| Compound | System | Method | Surface energy [J/m2] |
|---|---|---|---|
| CsCl-type LaZn | (110) facet, 10.6 Å film | PBE | 0.8 |